r²SCAN-D4 predicts that ATS-structured AlPO₄ with silicon substitution and a compensating proton has a NH₃ binding energy (BE) of 114 kJ mol⁻¹, a H₂O binding energy (BE) of 58.8 kJ mol⁻¹ and a PH₃ binding energy (BE) of 31.3 kJ mol⁻¹. The DFT code (rVV10) gives Cd-substituted ATO-type AlAsO₄ in the H form a NH₃ binding energy (BE) of 106 kJ mol⁻¹, a H₂O binding energy (BE) of 81.7 kJ mol⁻¹, a PH₃ binding energy (BE) of 77.3 kJ mol⁻¹ and a PLD of 4.0 Å. The DFT code (rVV10) predicts that ATS-type BPO4 with Si and a proton has a NH₃ binding energy (BE) of 140 kJ mol⁻¹, a H₂O binding energy (BE) of 62.7 kJ mol⁻¹, a PH₃ binding energy (BE) of 55.6 kJ mol⁻¹ and a PLD of 5.2 Å.